Computed values

Crystal  Space group  System  Method  Energy relative to the unstrained cell [meV/atom]  Mean in-plane stress, positive in tension [GPa]
14H-SiC  P3m1  -3.6% biaxial strain in the (0001) plane  PBEsol  56.05  -24.78